Crystal, Symmetry, Case, Method, Remark, Result
K2Mn3Cl8, C2/m, at 300 K, r2SCAN+U+rVV10, -, median free path (heat carriers) 18 nm; median speed (heat carriers) 2.0 km/s; median lifetime (heat carriers) 7.6 ps
monoclinic SrP2, P21/c, -, r2SCAN with spin–orbit coupling, "The undoped crystal's own electrons and holes change the coefficient by 10 μV/K or more up to 10¹⁸ per cm³ at 900 K, and the second set's often at heavier doping and lower temperature too. Those values hang on the gap, and on giving electrons and holes the same relaxation time. r2SCAN usually makes a gap too narrow. HSE06 gives these bands a gap of 1.44 eV", undoped Seebeck coefficient with scattering by density of states (600 K) -578 μV/K; undoped Seebeck coefficient with scattering by density of states (900 K) -353 μV/K
cubic MgSc2Te4, Fd-3m, -, r²SCAN, -, band gap's slope at 300 K (by vibrations at a fixed lattice) -0.10 meV/K; band gap's zero point shift (by vibrations at a fixed lattice) -46 meV; band gap's shift at 300 K (by vibrations at a fixed lattice) -62 meV
orthorhombic indium orthophosphate, Pnma, -, r²SCAN, -, rms displacement along one axis at 298 K (In) 0.078 Å; rms displacement along one axis at 298 K (P) 0.067 Å; rms displacement along one axis at 298 K (O) 0.090 Å
rhombohedral Zn3InGaO6, R3m, holes, r2SCAN with spin–orbit coupling, -, Seebeck coefficient at 300 K (doping 1e+18 per cm³) 624 μV/K; Seebeck coefficient at 300 K (doping 1e+19 per cm³) 427 μV/K; Seebeck coefficient at 300 K (doping 1e+20 per cm³) 235 μV/K; Seebeck coefficient at 300 K (doping 1e+21 per cm³) 61 μV/K
KDyS2, R-3m, at 600 K, r2SCAN+rVV10, -, lattice thermal conductivity (a) 2.9 W/(m K); lattice thermal conductivity (b) 2.9 W/(m K); lattice thermal conductivity (c) 1.5 W/(m K)
I-copper tungsten selenide, -, -, r2SCAN+rVV10 and r2SCAN, signs depend on the cell's orientation, piezoelectric strain coefficient (d14) -4.7 pC/N; piezoelectric strain coefficient (d36) 2.0 pC/N
cubic Sr2ZrGeO6, Fm-3m, electrons, r2SCAN with spin–orbit coupling, -, Seebeck coefficient at 300 K (doping 1e+18 per cm³) -585 μV/K; Seebeck coefficient at 300 K (doping 1e+19 per cm³) -388 μV/K; Seebeck coefficient at 300 K (doping 1e+20 per cm³) -203 μV/K; Seebeck coefficient at 300 K (doping 1e+21 per cm³) -75 μV/K